According to RPBE, F at the Σ9 (221)[11̄0] symmetric tilt boundary in face-centred cubic Cu (1.3 solute atoms per nm²) (remark: the same calculation in r2SCAN missed its lab check) has a segregation energy from its most stable site in bulk Cu (negative if bound) (most stable site) of -0.62 eV.